V_O near the a-Al2O3/1L-WSe2 interface, 4.9 Å into the amorphous Al2O3 from interface 2, at a site bonded to 3 Al
functional: HSE06+D3(BJ)
remark: one site in one model; not converged with the cell's size; a lower structure may be missing; this method missed its lab check; includes rebonding
mass-weighted displacement ΔQ between the charge states (+2/0): 15.3 amu^½ Å

initially clean GaAs(110) after adsorption of 3.0 F atoms per nm², 1.35 nm² cell
functional: r²SCAN+rVV10
remark: a rebuilt layer, which a real surface needn't reach; from a provisional projection
mean F-Ga ICOHP (added F bonded to 1 Ga): -6.82 eV
mean F-Ga bond order ICOBI (added F bonded to 1 Ga): 0.69

model 2 of the amorphous SiO2/amorphous InGaZnO4 heterostructure, O atom (bonded to 1 Si at 1.58 Å and 1 In at 2.05 Å with an angle of 130°; 2.7 Å from the defect's centre; 1.7 Å into the amorphous SiO2 from the interface) at an O vacancy with added 2 F (charge 0; at the interface) in a stack
functional: PBEsol ΔSCF on HSE06 geometries
remark: atoms' shifts narrowly missed their lab check; one small model of the interface
core-level O 1s binding-energy shift (relative to the same atom without the defect): -0.16 eV
initial-state part of the O 1s shift (relative to the same atom without the defect): -0.17 eV
final-state (screening) part of the O 1s shift (relative to the same atom without the defect): 0.01 eV

CaTiO3 (perovskite, 8 f.u. cell, 1 Na in place of Ca, 1 Ta in place of Ti), one quasi-random cell, stress-free, space group P1
functional: PBEsol
remark: not checked against measurements
lowest zone-center optical phonon (40-atom cell, no LO-TO splitting): 50 cm-1
highest zone-center optical phonon (40-atom cell, no LO-TO splitting): 845 cm-1

In-Ga-Zn oxide (amorphous, 1:3:2 metal atomic ratio), O atom (bonded to 1 In, 1 Ga and 1 Zn; to 2 In and 1 Ga without the defect; 3.60 Å from the defect) at an O vacancy (charge 0; the missing O was bonded to 2 In, 1 Ga and 1 Zn; nearest metals In at 1.8 Å, Zn at 1.9 Å, In at 2.3 Å, Zn at 3.2 Å and Ga at 3.2 Å)
functional: HSE06 on r²SCAN geometries
remark: such values missed their lab check; a learned potential made the glass; includes a lasting rearrangement of the glass
quadrupole coupling C_Q of ¹⁷O: 3.95 MHz

amorphous InGaZnO4 with 6.9 OH per nm², band of the Ga-O stretch of O bonded to Ga and Si (one mode per cell) at the reacting site before the step O-H* + O-SiH2(NEt2)* → (O)2SiH2* + HNEt2 (earlier: SiH2(NEt2)2 binds at O-H and loses NEt2 as HNEt2), 1.2 nm² cell
functional: PBEsol
remark: not checked against measurements; one small patch, and a learned potential made the glass; rough, from few k-points
infrared intensity (per cell, summed over both in-plane directions): 12 km/mol

Ru(0001), with a quarter layer of O in hcp hollows (2×2), C atom (in C8H20N2Si; bonded to N and 3 C; C-N 1.47 Å, C-C 1.53 Å) of reacted SiH2(NHtBu)2 (split into C8H20N2Si (on O and Ru) and 2 × H (on Ru)), coverage 0.57 per nm²
functional: r²SCAN ΔSCF on r²SCAN+rVV10 geometries
remark: its lab check passed, but had no case like this; other products may be lower
core-level C 1s binding energy (from the Fermi level, calibrated to one measured line): 285.77 eV

reaction Al(CH3CH(CH2)CH3)3I* → Al(CH3CH(CH2)CH3)2I* + CH3CH(CH2)CH3* on Al/Cu-terminated η2-CuAl(001) (axes b < c < a)
functional: RPBE//rev-vdW-DF2
remark: this method puts whole depositions too far uphill
reaction energy (each species adsorbed separately): -0.60 eV

COOH adsorbed on Ir(211) precovered with 1.6 (Cp) per nm², 1.82 nm² cell
functional: optB88-vdW//rev-vdW-DF2
remark: the same calculation in rev-vdW-DF2 missed its lab check on clean surfaces
formation energy (against H2O(g), CH4(g) and H2(g)): 0.49 eV

formation of B* and Me-amd* from BN(C(CH3)(NCH3))(CH3)* on the (0001) facet of Co, Me-amd: N,N'-dimethylacetamidinate
functional: optB88-vdW//rev-vdW-DF2
remark: the same calculation in rev-vdW-DF2 missed its lab check
activation barrier from the adsorbed reactant: 1.55 eV

cubic AlNb3 in Pm-3n, substrate-free layer, 0.46 nm thick, parallel to the (100) plane, 3 atomic layers, both faces Al/Nb-terminated
functional: r2SCAN
remark: this method missed its lab check on elements' work functions; magnetic here, unlike the bulk, perhaps spuriously
work function: 4.24 eV

α-cristobalite SiO2(101) with 4.9 single silanols per nm², etch step (*NH)SiF(CH3)2 + HF(g) + NH3(g) → *NH2 + NH3(g) + SiF2(CH3)2(g) (HF breaking the last Si-N back bond, with NH3 as the proton's relay), 1.63 nm² cell
functional: HSE06-D3(BJ)//r²SCAN+rVV10 with a ωB97M-V cluster correction
remark: not checked against measurements
reaction energy (from the separated reactants to the separated products): -0.49 eV
reaction energy (from the separated reactants to the adsorbed products, before desorption): -1.23 eV
desorption energy of both gaseous products: 0.73 eV

GaN with dual cation substitution by Sr (12.5%) and Ge (12.5%) in the layered-hexagonal (h-BN-type) phase, layers held planar, stress-free, one quasi-random Ga36Sr6Ge6N48 cell
functional: r²SCAN+rVV10
remark: not checked against measurements
lattice constant a: 3.427 Å
lattice constant c: 4.776 Å

amorphous In-Ga-Zn oxide (In:Ga:Zn = 1:1:4), O atom (neighbours Ga at 1.92 Å (which has 4 O), Zn at 1.96 Å (4 O), Zn at 2.03 Å (3 O), Zn at 2.15 Å (5 O); 2.89 Å from the defect) at an O vacancy (charge 0; the missing O was bonded to 1 Ga and 2 Zn; nearest metals Ga at 1.5 Å, Zn at 1.7 Å, Zn at 2.2 Å, Zn at 3.1 Å and Zn at 3.2 Å)
functional: HSE06 on r²SCAN geometries
remark: such values missed their lab check; a learned potential made the glass
quadrupole coupling C_Q of ¹⁷O: 2.77 MHz
field-gradient asymmetry η: 0.49

[Hf(C2H2O3)(H2O)6]²⁺ dissolved in water, dodecahedral, singlet, ligand bound by 1 alcohol O and 1 carboxyl O; ligand, in any protonation state: glycolate
functional: B3LYP-D4/C-PCM with 12 explicit outer waters
mean bond length from Hf to the ligand's alcohol O: 2.050 Å
mean bond length from Hf to the ligand's carboxyl O: 2.189 Å
mean bond length from Hf to water: 2.269 Å
number of hydrogen bonds donated to the outer waters: 10
number of hydrogen bonds accepted from the outer waters: 4

In-Zn-O in the amorphous phase (In:Zn at. ratio 1:5), Zn atom (bonded to 4 O; 2.85 Å from the defect) at two interstitial H from a split H2 (charge 0; as one H on metal and a hydroxyl; the metals nearest to either H are Zn at 1.6 Å, Zn at 2.4 Å, Zn at 2.5 Å, In at 2.6 Å and In at 2.7 Å)
functional: r2SCAN
remark: not checked against measurements; a learned potential made the glass; includes a lasting rearrangement of the glass; with the core hole its sign may differ
initial-state Zn 1s binding-energy shift (relative to its element's mean in the defect-free film): -0.29 eV
initial-state Zn 1s binding-energy shift (relative to the same atom without the defect): -0.43 eV

non-crystalline Ru45Si30O25, melt-quenched
functional: PBEsol
remark: its elements have begun to separate, so it may depend on the cell's size; a learned potential made the glass
shortest distance from O to the nearest O: 2.38 Å
shortest distance from O to the nearest Si: 1.58 Å
shortest distance from O to the nearest Ru: 1.89 Å
shortest distance from Si to the nearest Si: 2.36 Å
shortest distance from Si to the nearest Ru: 2.22 Å
shortest distance from Ru to the nearest Ru: 2.35 Å

GaN with dual cation substitution by Zn (8.33%) and Sn (8.33%) in the layered-hexagonal (h-BN-type) phase, layers held planar, stress-free, one quasi-random Ga40Zn4Sn4N48 cell
functional: r2SCAN
remark: not checked against measurements
lattice constant a: 3.335 Å
lattice constant c: 4.796 Å

zinc-blende GaP in F-43m, Hg on Ga's site, charge 0, spin 1/2, about Cs symmetry, nucleus: P with 4 Ga at 2.36 Å, 7.84 Å from the atom with the most spin, mean of 2 alike
functional: DD-PBE0 on HSE06 geometries
remark: probably depends on the cell's size; sensitive to the k-mesh; the isotropic part lacks core polarization
isotropic ³¹P hyperfine coupling a: 6.19 MHz
axial ³¹P hyperfine coupling b (A∥ = a + 2b): 8.92 MHz

AlN(10-10) with coadsorbed OH and H, one on each first-layer Al and N atom, respectively, Ti atom (bonded to 4 Cl, and to 2 O of the surface) of intact adsorbed TiCl4, coverage 1.08 per nm²
functional: HSE06 ΔSCF on r²SCAN+rVV10 geometries
remark: its lab check passed, but had no case like this; the surface is metastable, as it has a lower form; its calibration, in a metal, may not carry over; less sure, as electrons probably drifted into a level that the hole pulls down; less sure for a transition metal in a compound
core-level Ti 2p3/2 binding energy (from the vacuum level of the adsorbate-free surface, calibrated to one measured line): 463.22 eV

HF adsorbed on (110)-oriented, Al/Rh-terminated RhAl after prior adsorption of 9.9 F atoms per nm², 1.01 nm² cell
functional: rev-vdW-DF2
remark: the surface itself rearranges; the layer rearranges into a lower form than its reference; the layer has a lower arrangement that the search missed; the search may have missed a lower arrangement of the layer; may include a further rebuilding of the surface
net Bader charge on the adsorbate: -0.08 e
work function change on adsorption: -0.19 eV
highest harmonic wavenumber of the adsorbate: 2011 cm-1

HfO4Zr in Pc, lanthanum incorporated on the hafnium sublattice paired with yttrium incorporated on the zirconium sublattice, an ordered alloy, in its lowest form at each charge
functional: HSE06
remark: not checked against measurements
relaxation volume (charge 0): 20.9 Å³
slope of the formation energy with tensile biaxial strain in the (001) plane (charge 0): -305 meV/%
slope of the formation energy with tensile strain under uniaxial stress along [100] (charge 0): -96 meV/%

the transition state for diffusion of N into the Al-terminated NiAl(100) surface, the most weakly bound atom of an adsorbed layer of 4.5 N atoms/nm² (3 per cell), with the others left on the surface, between its most stable site on the surface and that up to 2.15 Å deep
functional: rev-vdW-DF2
height of N above the clean surface's top atoms: -0.55 Å
distance from N to the nearest Al: 1.84 Å
distance from N to the nearest Ni: 1.98 Å
distance from N to the nearest other N of the layer: 3.06 Å
Bader charge of N: -1.96 e

monoclinic (P21/c) Hf0.5Zr0.5O2 with La on 6.25% of the cation sites, Ce on 3.12% of the cation sites and compensating vacancies on 1.56% of the O sites, stress-free, one quasi-random Zr15Hf14La2CeO63 cell
functional: HSE06 on r²SCAN+rVV10 geometries
remark: not checked against measurements
highest filled level relative to the polar Pca21 phase's (aligned at the anions): -0.01 eV
lowest empty level relative to the polar Pca21 phase's (aligned at the anions): -0.35 eV

A-La2O3, chromium incorporated on the lanthanum sublattice, net spin 0 μB at charge +3 and 1 μB at charge +2
functional: HSE06
remark: such values missed their lab check
relaxation energy (charge +3, from the geometry of charge +2): 1.15 eV
Huang Rhys factor (charge +3, from the geometry of charge +2): 36
effective phonon energy (charge +3, along the +3/+2 configuration coordinate): 27 meV
relaxation energy (charge +2, from the geometry of charge +3): 1.18 eV
Huang Rhys factor (charge +2, from the geometry of charge +3): 36
effective phonon energy (charge +2, along the +3/+2 configuration coordinate): 28 meV

aqueous conversion of [Zr(HPO4)2(OH)(H2O)2]⁻ (pentagonal bipyramidal, singlet, ligand bound by 4 phosphoryl O, protonated at phosphoryl O ×2) to [Zr(HPO4)(H2PO4)(OH)2(H2O)]⁻ (octahedral, singlet, ligand bound by 3 phosphoryl O, protonated at phosphoryl O ×3), balanced by liquid water; ligand, in any protonation state: phosphate
functional: ωB97M-V/SMD//B3LYP-D4 with no outer waters
remark: not checked against measurements
standard Gibbs energy change at 25 °C: 5.0 kJ/mol

prereaction complex for the ligand exchange Hf(CH3)3I(g) + Al(CH3)3(g) → Hf(CH3)4(g) + Al(CH3)2I(g), singlet
functional: r²SCAN-D4//ωB97X-D3(BJ)
remark: not checked against measurements
enthalpy at 298 K relative to the separated reactants: -68.3 kJ/mol

In-Ga-Zn oxide (amorphous, 1:2:1 metal atomic ratio), O atom (bonded to 2 In and 2 Ga; 3.42 Å from the defect) at an O vacancy (charge +2; the missing O was bonded to 1 In, 1 Ga and 2 Zn; nearest metals Ga at 2.5 Å, In at 2.6 Å, Zn at 2.6 Å, Zn at 3.4 Å and Ga at 3.5 Å)
functional: LAK on r²SCAN geometries
remark: such values missed their lab check; a learned potential made the glass; the sign means little, as η is near 1
quadrupole coupling C_Q of ¹⁷O: 2.11 MHz

surface dissociation step CO(ad) → C(ad) + O(ad) on RuAl(110), Al/Ru termination
functional: RPBE//rev-vdW-DF2
remark: not checked against measurements
reaction energy (each species adsorbed separately): 0.45 eV

pristine p(2×2)-reconstructed Si0.5Ge0.5(100) slab with tilted dimers after H adsorption at 9.8 per nm², reaction 1/2 H2(g) → H(surface), 1.23 nm² cell
functional: HSE06//r²SCAN+rVV10
remark: r2SCAN+rVV10 missed its lab check on metals; a rebuilt layer, which a real surface needn't reach; one random arrangement of the alloy
mean reaction energy (from zero up to this coverage): -0.58 eV
mean reaction energy (from 8.2 per nm² up to this coverage): -0.04 eV

hexagonal CSi in P6_3mc, Si-site Fe impurity at the basal 30° Shockley partial dislocation with C core, 4H polytype, Burgers vector 1/3⟨1-100⟩, line along ⟨11-20⟩, glide plane (0001), core structure: glide set, with its core atoms paired along the line, one defect per 12.3 Å of line
functional: r2SCAN
remark: this method missed its lab check in Si; an electronic state is unsure
binding energy to the dislocation (positive if they attract, charge -1): 0.93 eV
binding energy to the dislocation (positive if they attract, charge 0): 1.28 eV

orthorhombic HfSi2 in Cmcm, freestanding nanowire (growth direction [001], diameter 0.41 nm), 3 atoms per repeat, as HfSi2, 300 K, current along the wire
functional: PBEsol on rescaled r²SCAN geometries
remark: not checked against measurements; functionals differ widely on its moments; gapped, so only thermal carriers conduct and the value is very unsure
ballistic conductance: 1.42 G₀
ballistic conductance per cross-sectional area: 0.837 ×10¹⁵ S/m²
ratio to the bulk's ballistic conductance per area: 1.99
ratio to the bulk's conductivity (at the same constant relaxation time): 0.916